Formula, Symmetry, Method, Remark, Formation energy [eV atom⁻¹]
AlCoNiPt, R3m, DFT (PBEsol), -, -0.18
Ba4Ca5Se3Te6, C2, rev-vdW-DF2, doubtful: it includes the strain energy of another functional's geometry, -1.83